Simulation summary

ordered In<sub>0.2</sub>Ga<sub>0.8</sub>N (Cm), V<sub>Ga</sub><sup>0</sup> (site 3 of 4), supercell of 30 atoms / PBEsol / net μ<sub>spin</sub> per cell 3 μ_B / maximum atom-resolved spin moment 0.514 μ_B
HgIn<sub>4</sub>P<sub>4</sub>S (R3m), As<sub>S</sub>, substitution level 1/4 / BEEF-vdW (remark: doubtful: the moment doesn't fit the electron count, so bands are partly filled on this k-mesh) / net μ<sub>spin</sub> per cell 0.550 μ_B / maximum atom-resolved spin moment 0.106 μ_B
HfV<sub>2</sub>MoO<sub>6</sub> (R3), Ta<sub>V</sub> (site 1 of 2), substitution level 1/8 / r2SCAN (remark: doubtful) / net μ<sub>spin</sub> per cell 8 μ_B / maximum atom-resolved spin moment 2.356 μ_B
ScInS2 (R-3m), Pb substituting for In, 1 in 7 / HLE16 / net μ<sub>spin</sub> per cell 1.001 μ_B / maximum atom-resolved spin moment 0.259 μ_B
thortveitite-type manganese pyrophosphate (C2/m), Bi<sub>Mn</sub>, substitution level 1/8 / r2SCAN (remark: not the ground state) / net μ<sub>spin</sub> per cell 36 μ_B / maximum atom-resolved spin moment 4.468 μ_B
2H-chromium disulfide, V<sub>S</sub><sup>0</sup>, supercell of 24 atoms / rVV10 (remark: doubtful: the moment doesn't fit the electron count, so bands are partly filled on this k-mesh) / net μ<sub>spin</sub> per cell 2.125 μ_B / maximum atom-resolved spin moment 0.972 μ_B
CaMgAsO4F (C2/c), Bi substituting for Ca, 1 in 4 / LDA / net μ<sub>spin</sub> per cell 1 μ_B / maximum atom-resolved spin moment 0.914 μ_B
In4Ga2PAs5 (Pm), neutral As vacancy (site 3 of 5), 24-atom cell / r2SCAN+D3(BJ) (remark: doubtful) / net μ<sub>spin</sub> per cell 0.414 μ_B / maximum atom-resolved spin moment 0.051 μ_B
CaPS<sub>3</sub> (R-3), Ca<sub>i</sub><sup>0</sup>, supercell of 40 atoms / r2SCAN+D4 (remark: doubtful: the moment doesn't fit the electron count, so bands are partly filled on this k-mesh) / net μ<sub>spin</sub> per cell 1.109 μ_B / maximum atom-resolved spin moment 0.027 μ_B
YbNi2 (Fd-3m), neutral Yb vacancy, 24-atom cell / LDA (remark: 4f moments left out) / net μ<sub>spin</sub> per cell 0.002 μ_B / maximum atom-resolved spin moment 0.000 μ_B
Mg<sub>2</sub>CuGaSe<sub>4</sub> (I-42m), I<sub>Se</sub>, substitution level 1/20 / LDA (remark: doubtful) / net μ<sub>spin</sub> per cell 0.345 μ_B / maximum atom-resolved spin moment 0.077 μ_B
Mg<sub>3</sub>ZnSi<sub>2</sub>O<sub>8</sub> (R-3m), N<sub>O</sub> (3-fold site), substitution level 1/16 / r2SCAN+D3(BJ)-ATM / net μ<sub>spin</sub> per cell 1 μ_B / maximum atom-resolved spin moment 0.550 μ_B